First-principles data

We ran revTPSS on monoclinic ordered Sc0.25In0.5Ga0.25N (No. 8) (at 7.5 GPa) (remark: doubtful) and found that its hole mass (harmonic mean over directions) is 1.220 m_e.